Computed values

DFT-r2SCAN gives Ca3RuCu2 [Cmcm] (no spin) a D_calc of 4.02 g/cm^3, a cohesive energy Ec of 3.40 eV per atom and a N(EF) of 0.565 per eV per atom.
DFT-r2SCAN predicts that orthorhombic IrSi has a D_calc of 12.95 g/cm^3, a cohesive energy Ec of 6.63 eV per atom and a N(EF) of 0.347 per eV per atom. As measured, it has a density of 13.1 g/cm³.
r2SCAN+U gives Fe₂O₃ [#12] a D_calc of 4.70 g/cm^3 and an energy relative to competing phases of 103 meV/atom. Experiment gives Fe2O3 (trigonal, R-3c) a density of 5240 kg/m³ (293 K).
DFT-r2SCAN gives LiAgSn₂F₁₀·2H₂O [#1] a D_calc of 3.96 g/cm^3, an energy relative to competing phases of 10 meV/atom and a cohesive energy Ec of 3.85 eV per atom.
r2SCAN+rVV10 predicts that Hg2GeSiAs4 [I-4] has a D_calc of 6.81 g/cm^3, an energy relative to competing phases of 43 meV/atom, a cohesive energy Ec of 2.84 eV per atom and a N(EF) of 0.00 per eV per atom.
DFT-r2SCAN gives ScWGe₂ [#62] a D_calc of 8.97 g/cm^3, an energy relative to competing phases of 47 meV/atom, a cohesive energy Ec of 5.34 eV per atom and a N(EF) of 0.34 per eV per atom.
DFT-r2SCAN gives Y₃CuO₅ [#12] a D_calc of 4.87 g/cm^3, an energy relative to competing phases of 108 meV/atom and a cohesive energy Ec of 6.59 eV per atom.
DFT-r2SCAN predicts that BaSrGa2Se5 [C2/c] has a D_calc of 4.88 g/cm^3, an energy relative to competing phases of 51 meV/atom and a cohesive energy Ec of 3.94 eV per atom.
DFT-r2SCAN predicts that SrGaO [R-3m] has a D_calc of 5.00 g/cm^3, an energy relative to competing phases of 73 meV/atom, a cohesive energy Ec of 4.42 eV per atom and a N(EF) of 0.09 per eV per atom.
DFT-r2SCAN predicts that Ti₄Co₈Sn₃Si [#139] has a D_calc of 8.16 g/cm^3, an energy relative to competing phases of 10 meV/atom, a cohesive energy Ec of 4.88 eV per atom and a N(EF) of 0.20 per eV per atom.
r2SCAN+U gives BaPbCr₂O₅ [#3] a D_calc of 6.44 g/cm^3 and an energy relative to competing phases of 16 meV/atom.
DFT-r2SCAN predicts that CoNi2B2 [Pnnm] has a D_calc of 7.92 g/cm^3, a cohesive energy Ec of 5.55 eV per atom and a N(EF) of 0.467 per eV per atom.
r2SCAN+rVV10 gives Ga₂RuO₇ [#2] a D_calc of 4.75 g/cm^3, an energy relative to competing phases of 96 meV/atom and a cohesive energy Ec of 4.63 eV per atom.
r2SCAN+U gives CuMgFeO3 [Cc] a D_calc of 4.43 g/cm^3.
DFT-r2SCAN gives Mg₃B₂N₄ [#174] a D_calc of 2.52 g/cm^3, an energy relative to competing phases of 183 meV/atom and a cohesive energy Ec of 5.02 eV per atom.
DFT-r2SCAN gives SrCo₂Rh₃ [#191] a D_calc of 8.46 g/cm^3, an energy relative to competing phases of 119 meV/atom, a cohesive energy Ec of 4.63 eV per atom and a N(EF) of 0.81 per eV per atom.
DFT-r2SCAN gives β-quartz-type AlPO₄ a D_calc of 2.37 g/cm^3, an energy relative to competing phases of 14 meV/atom and a cohesive energy Ec of 5.90 eV per atom. In experiments on AlPO4 (phase not stated), the density is 2.56 g/cm³ (specific gravity).
DFT-r2SCAN predicts that GaNbWO6 [P4/nmm] has a D_calc of 5.96 g/cm^3, an energy relative to competing phases of 210 meV/atom and a cohesive energy Ec of 6.01 eV per atom.
DFT-r2SCAN gives kaliochalcite (KCu₂H₃S₂O₁₀) a D_calc of 3.44 g/cm^3, an energy relative to competing phases of -12 meV/atom and a cohesive energy Ec of 4.12 eV per atom.
DFT-r2SCAN predicts that BaTaAg [#65] has a D_calc of 7.61 g/cm^3, an energy relative to competing phases of 80 meV/atom, a cohesive energy Ec of 4.39 eV per atom and a N(EF) of 0.87 per eV per atom.
r2SCAN+rVV10 predicts that Y₂NiBi₄ [#49] has a D_calc of 9.62 g/cm^3, a cohesive energy Ec of 4.02 eV per atom and a N(EF) of 0.467 per eV per atom.
DFT-r2SCAN gives TaV4Mn [F-43m] a D_calc of 8.44 g/cm^3, an energy relative to competing phases of 197 meV/atom, a cohesive energy Ec of 4.92 eV per atom and a N(EF) of 0.58 per eV per atom.
r2SCAN+rVV10 predicts that Ni₃SnTe₄ [#194] has a D_calc of 7.82 g/cm^3, an energy relative to competing phases of 61 meV/atom, a cohesive energy Ec of 3.74 eV per atom and a N(EF) of 0.53 per eV per atom.
r2SCAN+rVV10 gives Cu₃ZnTe₄ [#121] a D_calc of 6.28 g/cm^3, an energy relative to competing phases of 49 meV/atom, a cohesive energy Ec of 3.15 eV per atom and a N(EF) of 0.62 per eV per atom.
DFT-r2SCAN gives BaNi₂Al [#11] a D_calc of 5.02 g/cm^3, an energy relative to competing phases of 70 meV/atom, a cohesive energy Ec of 4.05 eV per atom and a N(EF) of 0.62 per eV per atom.
DFT-r2SCAN predicts that RbLiSe [P4/nmm] has a D_calc of 3.56 g/cm^3, an energy relative to competing phases of -39 meV/atom and a cohesive energy Ec of 3.00 eV per atom.
r2SCAN+rVV10 predicts that VCu2Bi [I4/mmm] has a D_calc of 9.63 g/cm^3, an energy relative to competing phases of 407 meV/atom, a cohesive energy Ec of 3.55 eV per atom and a N(EF) of 0.37 per eV per atom.
r2SCAN+rVV10 gives LiAlHO [Cm] a D_calc of 2.20 g/cm^3, an energy relative to competing phases of 68 meV/atom, a cohesive energy Ec of 4.22 eV per atom and a N(EF) of 0.04 per eV per atom.
DFT-r2SCAN predicts that Sc2InN3 [Cmc21] has a D_calc of 4.67 g/cm^3, an energy relative to competing phases of 184 meV/atom and a cohesive energy Ec of 5.44 eV per atom.
DFT-r2SCAN gives TiRu₃B₂ [#62] (nonmagnetic calculation) a D_calc of 9.23 g/cm^3, a cohesive energy Ec of 6.51 eV per atom and a N(EF) of 0.525 per eV per atom.
r2SCAN+rVV10 gives BiScIrO6 [P321] a D_calc of 7.86 g/cm^3, an energy relative to competing phases of 76 meV/atom and a cohesive energy Ec of 5.24 eV per atom.
r2SCAN+rVV10 predicts that β-Mg3As2 [P-3m1] has a D_calc of 3.52 g/cm^3, an energy relative to competing phases of 20 meV/atom and a cohesive energy Ec of 3.07 eV per atom. Measurements on Mg3As2 (phase not stated) find a density of 3.15 g/cm³ (298 K).